r2SCAN gives Ac4KAs2Te3 in R-3m, no. 166 a formation energy of -1.79 eV/atom.

r2SCAN gives olivine-type InLiSiO4 a formation energy of -2.50 eV/atom.